LaB$_{8}$ (lanthanum boride) (space group #191)
functional: MACE-MPA-0 (machine-learned potential)
maximum phonon frequency at Γ (simulation cell): 773.2 1/cm

PdAu6 (space group P4/mmm), neutral Pd vacancy, 28-atom cell, Au-rich
functional: DFT-PBEsol
defect formation enthalpy ΔH$_{f}$: 1.25 eV

Föppl-structure dilithium peroxide, substitutional Ni impurity at the Li site (site 2 of 2), 1 in 16
functional: DFT-PBEsol
a: 3.105 angstrom
cell parameter along the c axis: 7.924 angstrom
doped-site bond distance d$_{avg}$, averaged over the 6 nearest neighbours: 2.011 angstrom
relative change in volume per atom: 3.737 %

Al$_{3}$BP$_{2}$As$_{2}$ (space group #160), neutral vacancy on the B sublattice, 32-atom cell
functional: DFT-PBEsol
remark: doubtful: the moment doesn't fit the electron count, so bands are partly filled on this k-mesh
total spin moment per cell: 0.778 Bohr magnetons
maximum spin magnetic moment on a single atom: 0.070 Bohr magnetons